Calculated properties

Cs4ScMg3Mn4Bi8 [P42/mmc] by r²SCAN -> bulk modulus 19 GPa
Ca4HfAs4 [Cm, #8] by r²SCAN -> formation energy per atom -1.32 eV atom⁻¹